DFT results

When the (31-1) face of SrGa4O7 (C2/c, #15) (top layer O, then GaO, from the bulk band edges) is calculated with r²SCAN, the electron affinity (EA) is 3.86 eV.